Computed values

Within RPBE, the W-doped Σ5 (001) twist grain boundary of bcc Mo (1.01 solute atoms/nm²) (remark: the same calculation in r2SCAN missed its lab check; the solute's site lies off the boundary plane) is found to have a ΔE_seg of the lowest-energy segregation site vs. the most stable bulk Mo site (negative = favourable) of 0.03 eV.